HSE06@PBE gives Ge<sub>2</sub>SbAsS<sub>5</sub> (#156) a theoretical E<sub>gap</sub> of 0.75 eV.